Simulation summary

- Bi3 N3 Sr11 Te2 (P4mm): DFT-r2SCAN formation energy per atom -1.24 eV atom⁻¹
- O12 Pb2 Th5 (C2/m): DFT-r2SCAN formation energy per atom -3.48 eV atom⁻¹
- Ba1 Co2 O5 Sr1 (P4/mbm): r2SCAN+U formation energy per atom -2.08 eV atom⁻¹
- Pd1 S2 Sn1 (C2/c): r2SCAN+rVV10 formation energy per atom -0.35 eV atom⁻¹
- Li4RhF7 (F-43m): DFT-r2SCAN formation energy per atom -2.70 eV atom⁻¹
- D88 Zr₅Si₃: DFT-r2SCAN formation energy per atom -0.87 eV atom⁻¹ [experimental value: formation enthalpy -613 kJ/mol]
- FeReO5 (Cmc21): r2SCAN+U formation energy per atom -1.64 eV atom⁻¹
- Cs8I7 (Fm-3m): DFT-r2SCAN formation energy per atom -1.64 eV atom⁻¹
- CoAl(BO3)2 (R-3): DFT-r2SCAN formation energy per atom -2.42 eV atom⁻¹
- Mg2SnGeP4 (I-4): r2SCANh formation energy per atom -0.41 eV atom⁻¹
- CsCrTiCl6 (Imma): DFT-PBE formation energy per atom -1.51 eV atom⁻¹
- CsKNaSb (P-3m1): HSEsol formation energy per atom -0.50 eV atom⁻¹
- Cu1 La1 O5 Ra1 Tl1 (P2₁): DFT-r2SCAN formation energy per atom -2.03 eV atom⁻¹
- CuPO4 (C2/c): DFT-r2SCAN formation energy per atom -1.59 eV atom⁻¹
- Ge3 Nb1 O9 Rb1 (P6̄c2): DFT-r2SCAN formation energy per atom -2.15 eV atom⁻¹
- La1 N4 P1 Zr1 (P2₁/m): r2SCAN+rVV10 formation energy per atom -1.52 eV atom⁻¹
- Ra2TiReO6 (P4mm): r2SCAN+U formation energy per atom -2.79 eV atom⁻¹
- Co2 S1 (Fm3̄m): DFT-PBE formation energy per atom -0.19 eV atom⁻¹
- Ge1 Sc4 Si3 Ti2 (Amm2): DFT-PBE formation energy per atom -0.71 eV atom⁻¹
- CsNO3 (P63/mmc): DFT-r2SCAN formation energy per atom -1.04 eV atom⁻¹ [experimental value: CsNO3 (P31): formation enthalpy -506 kJ/mol (298 K)]
- dibasic sodium phosphate (P2₁): DFT-r2SCAN formation energy per atom -2.17 eV atom⁻¹ [experimental value: Na2HPO4 (P21/m): formation enthalpy -1748.1 kJ/mol (298 K)]
- Ag1 P2 S6 Sc1 (P3̄1c): DFT-PBE formation energy per atom -0.67 eV atom⁻¹
- NaPdZr2F11 (C2/m): DFT-r2SCAN formation energy per atom -3.39 eV atom⁻¹
- Fe1 Mn1 Th1 (Imma): DFT-r2SCAN formation energy per atom 0.06 eV atom⁻¹